Task: estimate the r²SCAN result for crystalline Ru3Pt on amorphous HfSiO4 with 7 O/nm² between them (remark: a learned potential made the glass; this method failed its lab check).
Answer: metal gate effective work function 5.952 eV

Q: What does r²SCAN+rVV10 give for TiO₂(112) [I4₁/amd] grown on Ag₂ZnSnS₄(001)?
A: The work of separation is 0.42 J/m^2, the shortest film–substrate distance is 2.35 Å and the dipole-induced potential shift at the interface is 0.32 eV.